Calculated properties

We ran DFT-r2SCAN on Ti5Co4Ag (P4/mmm, tetragonal) and found that its states at the Fermi level is 0.60 per eV per atom.

When BaLaGe2 (Cmcm, orthorhombic) is calculated with DFT-r2SCAN, the states at the Fermi level is 0.25 per eV per atom.